{"formula": "NbMoIrPt", "sg": "Pmm2", "xc": "DFT-LDA", "net magnetic moment μ [μB/atom]": 0.00}
{"formula": "Bi₂InSe₄Cl", "sg": "C2/m, no. 12", "xc": "r2SCAN+rVV10", "net magnetic moment μ [μB/atom]": 0.00}
{"formula": "KNa2HSe2", "sg": "P63mc", "xc": "r2SCAN meta-GGA", "net magnetic moment μ [μB/atom]": 0.00}
{"formula": "Rb2TeO3", "sg": "P21/c", "xc": "r2SCAN meta-GGA", "net magnetic moment μ [μB/atom]": 0.00}
{"formula": "YbZnAlH", "sg": "P4/nmm", "xc": "r2SCAN meta-GGA", "net magnetic moment μ [μB/atom]": 0.00}
{"formula": "VMoP₂", "sg": "P6̄m2, no. 187", "xc": "r2SCAN meta-GGA", "net magnetic moment μ [μB/atom]": 0.00}
{"formula": "InPS₄", "sg": "I4̄, no. 82", "xc": "r2SCAN+rVV10", "net magnetic moment μ [μB/atom]": 0.00}
{"formula": "ThBi3Te", "sg": "P4/nmm", "xc": "vdW-DF-cx", "net magnetic moment μ [μB/atom]": 0.00}